Simulation summary

L12 Pt3Ti
functional: optB88-vdW
softest optical mode frequency at q = 0 (negative if unstable): 91.78 cm⁻¹

BaPbZr2O6 (I4mm), +0.8% biaxial strain in the (001) plane
functional: GGA-PBEsol
remark: doubtful
directional harmonic mean hole mass ⟨1/mh*⟩⁻¹: 1.492 m0

rock-salt HfC (Fm-3m, No. 225), (001) biaxial strain, ε = +2%
functional: GGA-PBE
V/N: 13.1 Å³/atom

monoclinic RuPt5Ge2Si (Pm, No. 6)
functional: MACE-MPA-0 (machine-learned potential)
remark: without LO-TO splitting
ω_max(Γ): 353 cm⁻¹

orthorhombic SnSi2O6 (C222, No. 21)
functional: LDA
electron band mass: 0.62 m0

HgZn3Se4 (P3m1)
functional: PBE0@PBE
theoretical minimum direct energy gap: 1.820 eV

monoclinic Sn2GeSi7 (Cm, No. 8)
functional: GGA-PBE
lattice constant a: 20.96 angstrom
unit-cell parameter b: 4.043 angstrom
unit-cell edge length c: 5.738 angstrom
mass density: 3.596 g/cc
average nearest-neighbor distance ⟨dNN⟩: 2.422 angstrom
angle between the a and c axes of the conventional cell: 105.8 deg

rhombohedral NiPSe3 (R3, No. 146)
functional: rev-vdW-DF2
V/N: 20.9 Å³/atom